Calculated properties

wurtzite indium antimonide, +1% biaxial strain in the (0001) plane | PBEsol | computed energy gap: 0.00 eV [experiment: unstrained InSb (sphalerite, F-43m): band gap = 0.18 eV (at Γ)]
Ga2Al2AsP3 in Fmm2, +1% uniaxial strain along [010] | HSE06@PBE | computed energy gap: 2.11 eV
V₂Ir₃Cu₃ in P4̄m2, tetragonal | WC | computed energy gap: 0.00 eV
NiCuAl₂ in P4/mmm, tetragonal | RPBE | computed energy gap: 0.00 eV
Y2AlBN4 in Pm | GW (G0W0@PBE) | computed energy gap: 1.03 eV
Co₆PtPd in P4/mmm, tetragonal | PW91 | computed energy gap: 0.00 eV
Al₃PAs₂ in Imm2, orthorhombic, on the lattice of Ga3PAs2 | BLYP | computed energy gap: 1.68 eV
InCuO in Aem2, orthorhombic | LDA | computed energy gap: 0.00 eV
In4SbBi3 in Amm2 | PBEsol | computed energy gap: 0.00 eV
Ga₃AlP₂As₂ in I2₁2₁2₁, orthorhombic | PBEsol | computed energy gap: 1.19 eV
Ga₃AlB₂N₆ in Amm2, orthorhombic, at 0.5 GPa | HSE06@PBE | computed energy gap: 3.33 eV
RuRhCo₂ in P3m1, trigonal, +1.5% biaxial strain in the (0001) plane | LDA | computed energy gap: 0.00 eV